{"compound": "Ti2PtSe6", "space_group": "C2/m", "system": "at 6 GPa", "method": "rVV10", "volume [Å³/atom]": 20.6}